DFT results

r2SCAN meta-GGA gives the (111) surface of Ni17B8 (space group Fm-3m) (no spin) a surface energy σ of 1.94 J/m^2.
r2SCAN meta-GGA predicts that the (110) surface of ZrMnAl (space group Imma, orthorhombic) has a WF of 3.96 eV.
r2SCAN meta-GGA gives the neutral point defect V_N in Ti20Mo4N23 (space group P4/mmm, tetragonal) a net moment change per monovacancy (ΔM_vac) of 0.00 μ_B.
r2SCAN+D4 gives ScGeTe3 (space group R-3, rhombohedral) a total magnetic moment per atom of 0.00 μB per atom.
r2SCAN meta-GGA gives TaNiGa (space group Cmcm, orthorhombic) a G of 111 GPa and a Young modulus of 283 GPa.
HSE06 hybrid DFT gives ZrC53 (space group F-43m, cubic) a calculated VBM–CBM gap of 3.32 eV.
r2SCAN meta-GGA predicts that the neutral point defect V_Mg in RbMgBi (space group P4/nmm, tetragonal) (Mg-rich) has a defect formation energy of 2.46 eV.
HSE06 hybrid DFT predicts that HgZn6Ga2S9Cl2 (space group Imm2, orthorhombic) has a calculated smallest direct gap of 2.66 eV and a calculated band-gap energy (incl. SOC) of 2.65 eV.
r2SCAN meta-GGA gives the (010) surface of Ca2TaN3 (space group C2/c, monoclinic) an IP of 2.87 eV.
r2SCAN meta-GGA predicts that the (331) surface of Ta2ReCo (space group Fm-3m) has a WF of 4.24 eV.
r2SCAN+rVV10 predicts that DyAg3Te3 (space group R-3, rhombohedral) has a V/N of 27.1 Å³ per atom.
r2SCAN+U gives the (11-2) surface of La17GdCu6O36 (space group C2/m, monoclinic) a surface energy σ of 1.06 J/m^2.
r2SCAN meta-GGA gives 1T-ZrTe2 a G of 15 GPa and a Young modulus of 36 GPa.
r2SCAN meta-GGA gives La4Ni3Ir (space group R-3m, rhombohedral) a ρ of 7.08 g cm⁻³, an E_compound − E_competing phases of 68 meV/atom, a cohesive energy (E_coh) of 4.96 eV per atom and a N(E_F) of 0.92 per eV per atom.
the study of doping limits (r2SCAN, against HSE06's band edges) gives Cu3Ti4TaO12 (space group P6_3/mcm, hexagonal) a p-type dopability limit above the valence band edge of 0.78 eV.
r2SCAN meta-GGA predicts that NaAg3Ge2O6 (space group P6_3/mcm, hexagonal) has a V/N of 12.1 Å³ per atom.